With HSE06-D3(BJ)//r²SCAN+rVV10, we obtain for the reaction O-SbCl2* + H2O → O-SbCl(OH)* + HCl (co-reactant's ligand exchange; following O-H* + SbCl3 → O-SbCl2* + HCl; the grafted Sb is bonded to one O of the surface) on alpha-cristobalite SiO2 (101) surface, single silanol coverage 4.9 /nm² (cell cross-section 1.63 nm² parallel to the surface) (remark: r2SCAN+rVV10 missed its lab check on barriers; a barrierless path may exist; the products lie above the transition state; the saddle covers only part of the step) an activation barrier (from the adsorbed state) of 0.79 eV, a transition-state energy (relative to the separated reactants) of 0.03 eV and an overall barrier (largest rise from any state to a later one, desorption included) of 1.27 eV.